DFT results

| compound | space group | case | functional | remark | result |
|---|---|---|---|---|---|
| hafnium zirconate | Pc, #7 | Ti on the Hf site (TiHf), polar orthorhombic phase, Hf and Zr in alternate (001) planes, charge +1, spin 1/2, about C1 symmetry, nucleus: Hf with 7 O at 2.02 to 2.52 Å, 4.66 Å from the atom with the most spin | HSE06 | hardly checked against measurements for such a metal; a lower, rearranged state exists; the isotropic part lacks core polarization | isotropic ¹⁷⁷Hf hyperfine coupling a -2.53 MHz; axial ¹⁷⁷Hf hyperfine coupling b (A∥ = a + 2b) 1.04 MHz |
| Ru(0001) (clean surface) | - | reaction Ru(tmm)(CO)3 → Ru(tmm)(CO)2* + CO* (Ru(tmm)(CO)3 = tricarbonyl(trimethylenemethane)ruthenium) at a full inhibitor layer of iodoethane (bound by EtI → C2H4* + I* + ½ H2; 2.5 per nm²), less one molecule per cell,, supercell area of 1.57 nm² | optB88-vdW//r2SCAN+rVV10 | not checked against measurements; from a constrained structure, not a true saddle; the inhibitors move aside, over an unknown barrier | transition-state energy (relative to the separated reactants) -2.40 eV; activation barrier (from the adsorbed state) 0.32 eV; shift of the transition-state energy by the inhibitor (inhibited less uninhibited surface, each at its best site) 0.75 eV |
| pre-abstraction complex for Al(CH3)3 + OH → Al(CH2)(CH3)2 + H2O (gas phase) | - | 2S+1 = 2 | r2SCAN-D4//ωB97X-D3(BJ) | not checked against measurements | enthalpy at 298 K relative to the separated reactants -235.9 kJ/mol |
| InGaZnO4 with an amorphous structure | - | O atom (bonded to 2 In and 1 Zn; 3.44 Å from the defect) at interstitial H (charge -1; as H on metal; nearest metals In at 1.7 Å, Ga at 2.4 Å, In at 2.6 Å, In at 3.1 Å and In at 3.2 Å) | HSE06 on r2SCAN geometries | such values missed their lab check; a learned potential made the glass; usually not the lowest form at this charge | quadrupole coupling C_Q of ¹⁷O 3.72 MHz |